Formula; Space group; System; Functional; Result
Mo3Al; Pm-3n; antisite disorder, long-range order parameter 0.00, where 1 is ordered and 0 random; DFT (PBEsol); "shortest Al–Al distance 2.47 angstrom; closest Al···Mo contact 2.48 angstrom; shortest Mo–Mo distance 2.29 angstrom"
CoAl; Pm-3m; randomly placed Co atoms on Al sites, 11.8 per 100 lattice sites, or 24% of the Al sites, begun with parallel moments; DFT (PBEsol); "shortest Al–Al distance 2.77 angstrom; closest Al···Co contact 2.38 angstrom; shortest Co–Co distance 2.35 angstrom"
PdAl; P2_13, #198; anti-site disordering, long-range order parameter 0.75, where 1 is ordered and 0 random; DFT (PBEsol); "shortest Al–Al distance 2.55 angstrom; closest Al···Pd contact 2.39 angstrom; shortest Pd–Pd distance 2.64 angstrom"
TiN; Fm-3m, #225; aluminum atoms randomly occupying titanium lattice sites, 2.9 per 100 lattice sites, or 6% of the Ti sites; DFT (PBEsol); "shortest Al–Al distance 2.92 angstrom; closest Al···Ti contact 2.96 angstrom; closest Al···N contact 2.02 angstrom; shortest Ti–Ti distance 2.92 angstrom; closest Ti···N contact 2.07 angstrom; shortest N–N distance 2.80 angstrom"